Computed values

rev-vdW-DF2//r2SCAN+rVV10 predicts that the etch step (*Si)3Si• + BCl3(g) → (*Si)3SiCl + BCl2(g) (the dangling bond taking Cl from BCl3) on (111) surface of silicon with one F atop every top-layer Si atom (1.15 nm² cell) (remark: r2SCAN+rVV10 missed its lab check on barriers; semilocal DFT tends to lower or remove radicals' barriers) has an activation barrier (from the adsorbed state) of 0.98 eV, a transition-state energy (relative to the separated reactants) of 0.71 eV, a reverse barrier (from the adsorbed products) of -0.01 eV and an overall barrier (largest rise from any state to a later one, desorption included) of 1.19 eV.